* AgBa₂ (space group P3̄m1): SOGGA calculated band gap 0.00 eV